interstitial oxygen near the interfaces of a HfO₂/SiO₂ bilayer dielectric on Si(110) (1.1 Å into the amorphous SiO2 from interface 1, the upper (110) face of Si against SiO2, bonded to 2 Si at charge 0, bonded to 2 Si at charge -2, Fermi level at the VBM of Si, against O2 molecules) was studied in HISS (remark: one site in one model; its rebonding leaves an atom further out short of a bond; not checked against measurements), where its ΔHf (q = -1) equals 0.83 eV and its ΔHf (q = -2) equals 1.70 eV.
Within rev-vdW-DF2, the reaction SiH3N(CH3)2* → N(CH3)2* + SiH3* on Si-terminated PtSi(011) (axes b < a < c) precovered with 15.8 Si per nm² (1.58 nm² cell) (remark: the surface itself rearranges; the search may have missed a lower arrangement of the layer; DFT didn't follow the whole path) is found to have a TS N···Si distance (bond cleavage) of 1.91 Å, a magnitude of the imaginary frequency at the transition state in the rigid-slab approximation of 75 1/cm, a net Bader charge of the adsorbate at the transition state of -0.18 e and a zero-point vibrational energy correction to the forward reaction barrier of -0.02 eV.
The band of the antisymmetric deformation of CH3 bonded to O (6 modes per cell) at the reacting site after the step O-H* + Si(nPr)(OMe)3 → O-Si(OMe)3* + C3H8 on amorphous SiO₂ with 4.1 OH/nm² (1.5 nm² cell) was studied in GGA-PBEsol (remark: such values missed their lab check in r2SCAN+rVV10; one small patch, and a learned potential made the glass; the product may have lower forms), where its harmonic freq. (intensity-weighted avg.) equals 1427 1/cm.
Within r2SCAN ΔSCF on HSE06 geometries, a Si atom (bonded to 4 O at 1.66 to 1.79 Å and 1 N at 1.71 Å; bonded to the added O; 0.2 Å into the amorphous SiO2 from the interface) at interstitial O (charge -2; 0.8 Å into the amorphous SiO2 from the interface) in a stack of layer of SiO₂ on top of Si₃N₄ (remark: atoms' shifts narrowly missed their lab check; one small model of the interface; atoms move off their sites; the frozen core made Si's shifts 12% too large in test molecules; includes this model's interface dipole) is found to have a ΔBE(Si 2p) vs. the interior mean of defect-free amorphous Si₃N₄ of -1.32 eV.